Simulation summary

Al8RhNi3 [#221]
functional: MACE-MPA-0 (machine-learned potential)
modulus of rigidity (Hill average): 45.39 GPa
VRH Young's modulus: 118.7 GPa
frequency of the highest optical mode at Γ in the computed cell: 300.5 cm⁻¹
mixing enthalpy with respect to Fm-3m RhAl2 and Fm-3m NiAl2: 5.605 meV per atom
ν_VRH: 0.308
polycrystalline longitudinal sound velocity: 6.122 km/s